Computed values

## amorphous oxide with a metal composition of In:Ga:Zn = 3:2:1, O atom (bonded to 1 In, 1 Ga and 1 Zn; 3.08 Å from the defect) at interstitial H (charge -1; as H on metal; nearest metals Zn at 1.8 Å, In at 1.9 Å, Ga at 2.6 Å, Ga at 3.0 Å and In at 3.0 Å)
HSE06 on r²SCAN geometries results
remark: such values missed their lab check; a learned potential made the glass; usually not the lowest form at this charge
C_Q(¹⁷O): -3.49 MHz

## amorphous In-Zn oxide (In:Zn = 1:2), O atom (bonded to 2 In and 2 Zn; 3.15 Å from the defect) at an O vacancy holding one H (charge +1; as H on metal; the missing O was bonded to 4 Zn; nearest metals Zn at 1.9 Å, Zn at 1.9 Å, Zn at 2.0 Å, Zn at 2.5 Å and Zn at 3.5 Å)
r²SCAN results
remark: such values missed their lab check; a learned potential made the glass
C_Q(¹⁷O): -2.34 MHz
ηQ: 0.69

## amorphous oxide with a metal composition of In:Ga:Zn = 2:3:1, O atom (bonded to 1 In, 1 Ga and 2 Zn; 3.04 Å from the defect) at an O vacancy holding one H (charge -1; as H on metal; the missing O was bonded to 1 In, 1 Ga and 1 Zn; nearest metals In at 1.8 Å, Zn at 2.1 Å, Ga at 2.3 Å, In at 3.2 Å and In at 3.3 Å)
HSE06 on r²SCAN geometries results
remark: such values missed their lab check; a learned potential made the glass; it may ionize in a larger cell; metals trap two of the electrons, and in HSE06 such forms are almost never as stable as charge +1; includes a lasting rearrangement of the glass
C_Q(¹⁷O): -2.72 MHz

## amorphous In-Ga oxide (In:Ga = 1:2), O atom (bonded to 2 In and 1 Ga; 2.90 Å from the defect) at an O vacancy holding one H (charge +1; as H on metal; the missing O was bonded to 2 In and 1 Ga; nearest metals Ga at 1.7 Å, In at 2.1 Å, In at 2.3 Å, Ga at 3.4 Å and Ga at 3.5 Å)
LAK on r²SCAN geometries results
remark: such values missed their lab check; a learned potential made the glass
C_Q(¹⁷O): 4.30 MHz

## amorphous In-Zn oxide (In:Zn = 1:5), O atom (bonded to 4 Zn at 1.96 to 2.03 Å), defect-free, quenched sample 5
LAK on r²SCAN geometries results
remark: such values missed their lab check; a learned potential made the glass
C_Q(¹⁷O): 2.32 MHz

## In-Ga-O in the amorphous phase (In:Ga at. ratio 1:5), O atom (bonded to 3 Ga at 1.87 to 1.90 Å), melt-quench model no. 5, without defects
LAK on r²SCAN geometries results
remark: such values missed their lab check; a learned potential made the glass
C_Q(¹⁷O): 5.24 MHz

## In-Zn-O in the amorphous phase (In:Zn at. ratio 1:1), O atom (bonded to 4 In; 2.93 Å from the defect) at interstitial H (charge -1; as a hydroxyl; nearest metals In at 2.6 Å, Zn at 2.6 Å, In at 2.6 Å, In at 2.9 Å and Zn at 2.9 Å)
LAK on r²SCAN geometries results
remark: such values missed their lab check; a learned potential made the glass; metals trap two of the electrons, and in HSE06 such forms are almost never as stable as charge +1; includes a lasting rearrangement of the glass
C_Q(¹⁷O): 1.71 MHz

## amorphous In-Ga-Zn oxide (In:Ga:Zn = 2:1:1), O atom (bonded to 2 In and 1 Ga; to 3 In and 1 Ga without the defect; 2.74 Å from the defect) at an O vacancy holding one H (charge -1; as H on metal; the missing O was bonded to 3 In and 1 Zn; nearest metals In at 1.8 Å, In at 2.1 Å, Zn at 2.2 Å, In at 2.3 Å and Ga at 3.2 Å)
LAK on r²SCAN geometries results
remark: such values missed their lab check; a learned potential made the glass; it may ionize in a larger cell; metals trap two of the electrons, and in HSE06 such forms are almost never as stable as charge +1
C_Q(¹⁷O): 4.48 MHz

## amorphous oxide with a metal composition of In:Ga:Zn = 2:1:3, O atom (bonded to 1 In and 3 Zn; 2.74 Å from the defect) at an O vacancy holding two H (charge 0; as two H on metals; the missing O was bonded to 3 In and 1 Zn; nearest metals In at 2.0 Å, In at 2.1 Å, Zn at 2.5 Å, In at 2.6 Å and Zn at 3.2 Å)
HSE06 on r²SCAN geometries results
remark: such values missed their lab check; a learned potential made the glass
C_Q(¹⁷O): -1.11 MHz

## Ga-Zn-O in the amorphous phase (Ga:Zn at. ratio 1:1), O atom (bonded to 1 Ga and 3 Zn at 1.83 to 2.09 Å), melt-quench model no. 6, without defects
r²SCAN with semicore states results
remark: such values missed their lab check; a learned potential made the glass
C_Q(¹⁷O): -3.36 MHz

## Ga-Zn-O in the amorphous phase (Ga:Zn at. ratio 2:1), O atom (bonded to 3 Ga; 2.70 Å from the defect) at an O vacancy holding one H (charge +1; as H on metal; the missing O was bonded to 2 Ga and 1 Zn; nearest metals Ga at 1.8 Å, Zn at 2.1 Å, Ga at 2.7 Å, Ga at 3.6 Å and Ga at 3.6 Å)
r²SCAN results
remark: such values missed their lab check; a learned potential made the glass
C_Q(¹⁷O): 6.30 MHz
ηQ: 0.16

## In-Zn-O in the amorphous phase (In:Zn at. ratio 5:1), O atom (neighbours Zn at 2.00 Å (which has 5 O), In at 2.09 Å (6 O), In at 2.12 Å (6 O); 2.66 Å from the defect) at an O vacancy (charge +2; the missing O was bonded to 4 In; nearest metals In at 2.0 Å, In at 2.5 Å, In at 2.9 Å, In at 3.0 Å and Zn at 3.2 Å)
HSE06 on r²SCAN geometries results
remark: such values missed their lab check; a learned potential made the glass; includes a lasting rearrangement of the glass
C_Q(¹⁷O): -2.45 MHz
ηQ: 0.78

## amorphous Ga2O3, O atom (bonded to 3 Ga at 1.82 to 1.99 Å) (the lower in coupling of 2 such), defect-free, quenched sample 8
LAK on r²SCAN geometries results
remark: such values missed their lab check; a learned potential made the glass
C_Q(¹⁷O): 4.77 MHz

## amorphous oxide with a metal composition of In:Ga:Zn = 5:1:3, O atom (bonded to 2 In and 2 Zn; 3.36 Å from the defect) at an O vacancy with one H 3.7 Å away (charge +1; as H on metal; the missing O was bonded to 3 In and 1 Zn; the metals nearest to the vacant site are Zn at 1.6 Å, In at 2.1 Å, In at 2.6 Å, Zn at 3.0 Å and In at 3.0 Å)
r²SCAN results
remark: such values missed their lab check; a learned potential made the glass
C_Q(¹⁷O): 1.36 MHz
ηQ: 0.44

## amorphous oxide with a metal composition of In:Ga:Zn = 1:4:1, O atom (bonded to 3 In; 3.41 Å from the defect) at interstitial H (charge +1; as a hydroxyl; nearest metals Zn at 2.4 Å, Ga at 2.5 Å, Ga at 2.5 Å, In at 2.7 Å and In at 2.8 Å)
r²SCAN results
remark: such values missed their lab check; a learned potential made the glass
C_Q(¹⁷O): 4.29 MHz
ηQ: 0.69

## Ga-Zn-O in the amorphous phase (Ga:Zn at. ratio 1:5), O atom (bonded to 1 Ga and 2 Zn; 2.95 Å from the defect) at an O vacancy (charge +2; the missing O was bonded to 4 Zn; nearest metals Zn at 2.1 Å, Zn at 2.4 Å, Zn at 2.5 Å, Zn at 2.5 Å and Zn at 3.0 Å)
LAK on r²SCAN geometries results
remark: such values missed their lab check; a learned potential made the glass
C_Q(¹⁷O): 4.62 MHz